Simulation summary

| Compound | Symmetry | System | Theory | Specific surface energy [J/m2] |
|---|---|---|---|---|
| LaIrO4 | P21/c | (001) surface, 11.1 Å film | r²SCAN | 0.98 |
| NiMnSrAs₂(100) surface | I4̄m2 | film thickness 4.0 Å | PBEsol | 0.92 |
| Al₃V₅(100) surface | I4/mmm | film thickness 5.5 Å | r2SCAN+D3(BJ)-ATM | 2.44 |
| CdMg₅S₆(010) surface | C2/m | film thickness 11.1 Å | HSE06 | 0.92 |